DFT results

ωB97M-V/SMD//B3LYP-D4 predicts that the aqueous cleavage of the Si-N bond of Si(OH)3-NHSi(OH)3 (a cluster model of silicon nitride) by water (helped by H3PO4) (3 further explicit waters, etchant at 1 mol/L, associative path) (remark: this method missed its lab check; ωB97M-V's Si-N barriers are far below those from measured etch rates) has a gas-phase electronic energy component of the Gibbs free energy of activation at 25 °C of -26.0 kJ mol⁻¹, a continuum solvation correction ΔΔG_solv to the free-energy barrier at 25 °C of -14.3 kJ mol⁻¹, a zero-point vibrational energy (ZPVE) contribution to the Gibbs energy of activation at 25 °C of 20.6 kJ mol⁻¹, a thermal enthalpy correction to ΔG‡ (excluding ZPE) at 25 °C of -6.6 kJ mol⁻¹ and a −TΔS‡ at 25 °C of 71.4 kJ mol⁻¹.

ωB97M-V/SMD//B3LYP-D4 predicts that the aqueous cleavage of the Si-Si bond of SiF-Si across the dimer of a nine-atom cage cut from Si(100) and capped with H (a cluster model of silicon) by HF (3 further explicit waters, etchant at 1 mol/L, associative path) (remark: this method missed its lab check) has a gas-phase electronic energy component of the Gibbs free energy of activation at 25 °C of 56.9 kJ mol⁻¹, a continuum solvation correction ΔΔG_solv to the free-energy barrier at 25 °C of -44.2 kJ mol⁻¹, a zero-point vibrational energy (ZPVE) contribution to the Gibbs energy of activation at 25 °C of 3.8 kJ mol⁻¹, a thermal enthalpy correction to ΔG‡ (excluding ZPE) at 25 °C of 2.0 kJ mol⁻¹ and a −TΔS‡ at 25 °C of 47.9 kJ mol⁻¹.

ωB97M-V/SMD//B3LYP-D4 predicts that the aqueous oxidation of the Si-H bond of Si(OSiH3)3-H (a cluster model of silicon's native oxide) by HO2⁻ (3 further explicit waters, etchant at 1 mol/L, multistep oxidation) (remark: this method missed its lab check; probably too high, as this functional overestimates saddles with a long O-O bond) has a gas-phase electronic energy component of the Gibbs free energy of activation at 25 °C of 80.3 kJ mol⁻¹, a continuum solvation correction ΔΔG_solv to the free-energy barrier at 25 °C of -7.4 kJ mol⁻¹, a zero-point vibrational energy (ZPVE) contribution to the Gibbs energy of activation at 25 °C of -7.1 kJ mol⁻¹, a thermal enthalpy correction to ΔG‡ (excluding ZPE) at 25 °C of -0.6 kJ mol⁻¹ and a −TΔS‡ at 25 °C of 0.9 kJ mol⁻¹.

ωB97M-V/SMD//B3LYP-D4 gives the wet-etch reaction in which aqueous OH⁻ breaks the Si-Si bond of silicon modeled as a SiH2(OH)-SiH2SiH3 cluster (3 further explicit waters, etchant at 1 mol/L, associative path) (remark: this method missed its lab check) a gas-phase electronic energy component of the Gibbs free energy of activation at 25 °C of 34.4 kJ mol⁻¹, a continuum solvation correction ΔΔG_solv to the free-energy barrier at 25 °C of 8.6 kJ mol⁻¹, a zero-point vibrational energy (ZPVE) contribution to the Gibbs energy of activation at 25 °C of -1.1 kJ mol⁻¹, a thermal enthalpy correction to ΔG‡ (excluding ZPE) at 25 °C of -4.1 kJ mol⁻¹ and a −TΔS‡ at 25 °C of 9.3 kJ mol⁻¹.

ωB97M-V/SMD//B3LYP-D4 gives aqueous-phase scission of the zirconium–oxygen bond in Zr(OH)3-OZr(OH)3 (a molecular model for ZrO2) by the Cl⁻ ion (3 further explicit waters, etchant at 1 mol/L, a path on which the metal first binds the new group) (remark: this method missed its lab check; the metal has fewer neighbors than in many solids, so may react far more easily than its film; the metal may hold too few waters; ωB97M-V's barriers on metals are below measured ones; forms with a further bridge, which can be much lower, were left out) a gas-phase electronic energy component of the Gibbs free energy of activation at 25 °C of 35.8 kJ mol⁻¹, a continuum solvation correction ΔΔG_solv to the free-energy barrier at 25 °C of 12.4 kJ mol⁻¹, a zero-point vibrational energy (ZPVE) contribution to the Gibbs energy of activation at 25 °C of 2.9 kJ mol⁻¹, a thermal enthalpy correction to ΔG‡ (excluding ZPE) at 25 °C of -3.4 kJ mol⁻¹ and a −TΔS‡ at 25 °C of 6.3 kJ mol⁻¹.

ωB97M-V/SMD//B3LYP-D4 predicts that the aqueous cleavage of the Si-Si bond of SiH2-SiH2 in the ring SiH2(SiH2)3 (a cluster model of amorphous silicon) by HF (3 further explicit waters, etchant at 1 mol/L, associative path) (remark: this method missed its lab check) has a gas-phase electronic energy component of the Gibbs free energy of activation at 25 °C of 82.3 kJ mol⁻¹, a continuum solvation correction ΔΔG_solv to the free-energy barrier at 25 °C of -59.8 kJ mol⁻¹, a zero-point vibrational energy (ZPVE) contribution to the Gibbs energy of activation at 25 °C of 3.7 kJ mol⁻¹, a thermal enthalpy correction to ΔG‡ (excluding ZPE) at 25 °C of 1.2 kJ mol⁻¹ and a −TΔS‡ at 25 °C of 46.0 kJ mol⁻¹.

ωB97M-V/SMD//B3LYP-D4 predicts that the aqueous cleavage of the P-O bond of [PH(O)(OH)-OPH(O)2]⁻ by water (3 further explicit waters, in pure water, direct path with no adduct) (remark: this method missed its lab check) has a gas-phase electronic energy component of the Gibbs free energy of activation at 25 °C of 143.6 kJ mol⁻¹, a continuum solvation correction ΔΔG_solv to the free-energy barrier at 25 °C of -44.7 kJ mol⁻¹, a zero-point vibrational energy (ZPVE) contribution to the Gibbs energy of activation at 25 °C of -2.2 kJ mol⁻¹, a thermal enthalpy correction to ΔG‡ (excluding ZPE) at 25 °C of 1.4 kJ mol⁻¹ and a −TΔS‡ at 25 °C of -4.7 kJ mol⁻¹.

ωB97M-V/SMD//B3LYP-D4 predicts that the reaction of H3PO4 with MoO2(OH)–OMoO2OH (model compound for MoO3) that cleaves the Mo–O linkage in aqueous solution (3 further explicit waters, etchant at 1 mol/L, a path on which the metal first binds the new group) (remark: this method missed its lab check; the metal has fewer neighbors than in many solids, so may react far more easily than its film; the metal may hold too few waters; ωB97M-V's barriers on metals are below measured ones; forms with a further bridge, which can be much lower, were left out) has a gas-phase electronic energy component of the Gibbs free energy of activation at 25 °C of -165.8 kJ mol⁻¹, a continuum solvation correction ΔΔG_solv to the free-energy barrier at 25 °C of 127.3 kJ mol⁻¹, a zero-point vibrational energy (ZPVE) contribution to the Gibbs energy of activation at 25 °C of 5.5 kJ mol⁻¹, a thermal enthalpy correction to ΔG‡ (excluding ZPE) at 25 °C of -4.0 kJ mol⁻¹ and a −TΔS‡ at 25 °C of 66.2 kJ mol⁻¹.

ωB97M-V/SMD//B3LYP-D4 gives the aqueous oxidation of the Si-Si bond of SiF-Si at a corner of a ten-atom cage cut from silicon and capped with H, as on a (111) face (a cluster model of silicon) by H2O2 (3 further explicit waters, etchant at 1 mol/L, multistep oxidation) (remark: this method missed its lab check) a gas-phase electronic energy component of the Gibbs free energy of activation at 25 °C of 31.0 kJ mol⁻¹, a continuum solvation correction ΔΔG_solv to the free-energy barrier at 25 °C of 1.3 kJ mol⁻¹, a zero-point vibrational energy (ZPVE) contribution to the Gibbs energy of activation at 25 °C of -2.2 kJ mol⁻¹, a thermal enthalpy correction to ΔG‡ (excluding ZPE) at 25 °C of -2.2 kJ mol⁻¹ and a −TΔS‡ at 25 °C of 59.6 kJ mol⁻¹.

ωB97M-V/SMD//B3LYP-D4 gives the oxidation of the Ge–Si bond in Ge(OSiH3)(SiH3)2-SiH3 (a cluster model of native-oxide-covered SiGe) by aqueous peracetic acid (3 further explicit waters, etchant at 1 mol/L, multistep oxidation) (remark: this method missed its lab check; ωB97M-V's barriers for Ge and SiGe are far above those from measured etch rates) a gas-phase electronic energy component of the Gibbs free energy of activation at 25 °C of 19.4 kJ mol⁻¹, a continuum solvation correction ΔΔG_solv to the free-energy barrier at 25 °C of 3.1 kJ mol⁻¹, a zero-point vibrational energy (ZPVE) contribution to the Gibbs energy of activation at 25 °C of 3.5 kJ mol⁻¹, a thermal enthalpy correction to ΔG‡ (excluding ZPE) at 25 °C of -2.4 kJ mol⁻¹ and a −TΔS‡ at 25 °C of 60.7 kJ mol⁻¹.

ωB97M-V/SMD//B3LYP-D4 gives Si–N bond cleavage in Si(OH)3-N(SiH3)2 (a silicon nitride cluster model) by OH⁻ with N(CH3)4⁺ in aqueous solution (3 further explicit waters, etchant at 1 mol/L, its parts already together, associative path) (remark: this method missed its lab check; ωB97M-V's Si-N barriers are far below those from measured etch rates) a gas-phase electronic energy component of the Gibbs free energy of activation at 25 °C of 150.8 kJ mol⁻¹, a continuum solvation correction ΔΔG_solv to the free-energy barrier at 25 °C of -99.4 kJ mol⁻¹, a zero-point vibrational energy (ZPVE) contribution to the Gibbs energy of activation at 25 °C of 3.2 kJ mol⁻¹, a thermal enthalpy correction to ΔG‡ (excluding ZPE) at 25 °C of -3.0 kJ mol⁻¹ and a −TΔS‡ at 25 °C of 10.1 kJ mol⁻¹.

ωB97M-V/SMD//B3LYP-D4 predicts that the In(OH)2(H2O)-AsH2 + Cl2 reaction in water (In–As bond oxidation, cluster model of InAs) (3 further explicit waters, etchant at 1 mol/L, multistep oxidation) (remark: this method missed its lab check; the metal has fewer neighbors than in many solids, so may react far more easily than its film; the metal may hold too few waters; ωB97M-V's barriers on metals are below measured ones) has a gas-phase electronic energy component of the Gibbs free energy of activation at 25 °C of -121.6 kJ mol⁻¹, a continuum solvation correction ΔΔG_solv to the free-energy barrier at 25 °C of 76.9 kJ mol⁻¹, a zero-point vibrational energy (ZPVE) contribution to the Gibbs energy of activation at 25 °C of 13.4 kJ mol⁻¹, a thermal enthalpy correction to ΔG‡ (excluding ZPE) at 25 °C of -5.6 kJ mol⁻¹ and a −TΔS‡ at 25 °C of 68.0 kJ mol⁻¹.